DFT results

According to DFT (PBEsol), the band of the up-and-down vibration of H bonded to three Ru (one mode per cell) at the reacting site after the step Pt(MeCp)Me3 → C9H15Pt* + H* (Pt(MeCp)Me3 dissociates at a C-H bond of the ring's methyl) on p(2×2)-O on Ru(0001) at a quarter monolayer in hcp hollows (slab model with a cell area of 1.0 nm²) (remark: not checked against measurements; the product may have lower forms) has an infrared intensity (per cell, field normal to the surface) of 0.0 km/mol. At the r2SCAN meta-GGA level, the N–Ge complex (N_O–Ge_Y) in bixbyite yttrium oxide (charge +1, C1 symmetry, local vibrational mode: the 4th highest of 4, mostly of atoms other than the defect's N) (remark: may lie within the host's longitudinal optical band) shows a share of the mode's kinetic energy (on an O 2.85 Å from the defect's N) of 0.17, a share of the mode's kinetic energy (on a nearby O) of 0.17, a share of the mode's kinetic energy (on an O 3.01 Å from the defect's N) of 0.16, a share of the mode's kinetic energy (on an O 3.03 Å from the defect's N) of 0.05 and a share of the mode's kinetic energy (on a Ge 1.86 Å from the defect's N) of 0.05. At the rev-vdW-DF2 level, the band of the rock of CH2 bonded to C and Ir (mixed with the rock of CH3 bonded to C; one mode per cell) at the reacting site after the step ZnEt2 → ZnEt* + Et* on bare Ir(111) (1.0 nm² cell) (remark: such values missed their lab check in r2SCAN+rVV10; the product may have lower forms) shows a harmonic wavenumber of 647 cm-1. According to HSE06 at r²SCAN's lattice, the H–H complex (H_i–H_i) in bromellite (beryllium oxide) (charge 0, C3v symmetry, local vibrational mode: the 2nd highest of 3, mainly a rattling of the whole H2 molecule, 2-fold degenerate) has a harmonic wavenumber of 1514 cm-1. At the HISS level, the H–Zn complex (H_i–Zn_Al) in corundum (alumina) (spin state with total moment 1 μB for defect charge +1 and 0 μB for defect charge 0) (remark: the carrier changes its orbital on the way; such barriers missed their lab check, and real ones can be far lower) shows a Marcus capture barrier (hole capture at charge 0) of 0.03 eV. According to HSE06 on r²SCAN geometries, an O atom (bonded to 2 In and 2 Ga; 3.44 Å from the defect) at an O vacancy holding one H (charge -1; as H on metal; the missing O was bonded to 3 In and 1 Ga; nearest metals In at 1.9 Å, Ga at 2.1 Å, In at 2.1 Å, In at 2.6 Å and In at 3.3 Å) in amorphous indium-gallium oxide (2:1 In:Ga) (remark: such values missed their lab check; a learned potential made the glass; the structure isn't a minimum in HSE06; it may ionize in a larger cell; metals trap two of the electrons, and in HSE06 such forms are almost never as stable as charge +1) has a quadrupole coupling C_Q of ¹⁷O of 5.12 MHz. According to HISS, a Mo-on-Ti substitution (Mo_Ti) in rutile titanium dioxide (spin-polarized, total moment 2 μB at charge state 0 and 3 μB at charge state -1, not the lowest-energy structure but a metastable one at charge state 0) (remark: depends on the cell's size; the host also self-traps holes; such values missed their lab check) has a vertical emission energy if radiative (hole capture at charge -1) of 2.33 eV and a vertical photoionization energy (hole release from charge 0) of 4.09 eV. According to HISS + one-dimensional multiphonon theory with HSE06 coupling, a Se substitutional (Se_C) in diamond (carbon) (spin state with total moment 1 μB for defect charge +1 and 0 μB for defect charge 0) (remark: from an extrapolated curve; other routes probably dominate; such values missed their lab check badly, and real capture can be far faster) has a direct multiphonon capture cross-section at 300 K (electron capture at charge +1) of 3.9e-21 cm².